With r2SCAN+rVV10, we obtain for the reaction La-O + CH3OH → La-OCH3 + H-O of one molecule with one La-O bond in amorphous La<sub>2</sub>Si<sub>2</sub>O<sub>7</sub> network (at one 2.16 Å bond picked for a low transition state and for a low product, with the attacked La bonded to 6 O, and the leaving O to 3 La at angles of 127° and 138° to the bond, in the product) (remark: a learned potential made the glass; other bonds change too; the attacked bond doesn't fully break) a La–O distance (attacked atom to leaving atom) of 2.36 angstrom, a distance of the molecule's oxygen atom from the attacked lanthanum atom of 2.36 angstrom, an O(molecule)–H(transferred) distance of 2.73 angstrom and an interatomic distance between the departing O and the migrating H of 0.98 angstrom.